Computed values

compound, space group, case, functional, remark, result
CaAuLi, "Imm2, #44", -, GGA-PBEsol, -, volume 21 Å³ per atom
Cu2SiO3, "Cmc2_1, #36", -, DFT-LDA, doubtful: it includes the strain energy of another functional's geometry, formation energy -1.7 eV per atom
Zr2AgAl, P4/mmm, -, r²SCAN, -, phonon-limited resistivity at 300 K 35 μΩ cm
CdThF6, "Fm-3m, #225", in the CaThF6 lattice, optB86b-vdW, -, calculated band gap 5.4 eV
AlCu3, "R-3m, #166", -, r2SCAN+D4, -, density of states within about 0.4 eV of the Fermi level 0.289 states/eV per atom
CaMg2P2O8, "P-3, #147", -, r²SCAN, -, formation energy -3.0 eV per atom
kawazulite (Bi2Te2Se), -, -, r2SCAN+D3(BJ), -, lowest optical phonon at the zone centre (negative if imaginary) 37.10 cm⁻¹
Sc4S, "R-3m, #166", pressurized to 1 GPa, r²SCAN, -, calculated band gap 0.0 eV